Computed values

Ni12Ga3Si (P4/mmm) by DFT-r2SCAN -> V/N 10.9 Å³ per atom
NiCo2FeSe6 (R3) by DFT-r2SCAN -> saturation magnetic polarisation J_s 0.21 T, DOS spin polarization at E_F 13 %
SrLaPd4Si4 (P4/mmm) by DFT-r2SCAN -> plasma energy 4.83 eV, rms electron group velocity at E_F 5.56 ×10⁵ m/s, resistivity–mean free path product (ρλ) 12.5 ×10⁻¹⁶ Ω m², lowest Drude plasma frequency 4.65 eV, largest principal value of ω_p 5.17 eV, resistivity scaling figure of merit ρλ for the best axis 12.3 ×10⁻¹⁶ Ω m²
ScHf4Se8 (R-3m) by DFT-r2SCAN -> imaginary dielectric function ε_2 (interband only) at 3 eV 4.9, imaginary dielectric function ε_2 (interband only) at 5 eV 6.6
MgCdSe2 (P3m1) by r2SCAN+rVV10 -> modulus of elasticity in shear 15.1 GPa, E-modulus 41.3 GPa, transverse contraction ratio 0.37, mass per unit volume 4.49 g/cc, hydrostatic bulk modulus 52.0 GPa, A^U 0.18
Zr2Ta4Al3C3 (C2/c) by DFT-r2SCAN -> stiffness matrix element C44 117 GPa, stiffness matrix element C55 117 GPa, stiffness matrix element C66 123 GPa, stiffness matrix element C15 0.5 GPa, stiffness matrix element C25 0.3 GPa, stiffness matrix element C35 1.2 GPa
EuAcMg2 (P4/mmm) by DFT-r2SCAN -> product of resistivity and electron mean free path along the least favourable axis 41.6 ×10⁻¹⁶ Ω m²
LaCm3(PO4)4 (Cm) by DFT-HSE06 -> calculated energy gap including spin-orbit interaction 6.00 eV
TmYAg2Se4 (Cmm2) by DFT-r2SCAN -> V/N 24.1 Å³ per atom
Cu8Fe2O5(PO4)4 (C2/m) by r2SCAN+U -> net spin moment 0.00 μB/atom
Sc2Fe5GeB2 (P4/mbm) by DFT-r2SCAN -> Fermi-level density of states 0.47 per eV per atom
C8H11N4NaO8 (P-1) by r2SCAN+rVV10 shifted to the HSE06 gap -> 589 nm refractive index along an indicatrix axis inclined at 4° to a 1.49, principal refractive index at 589 nm (23° from b) 1.80, n(589 nm) at 39° from c 1.83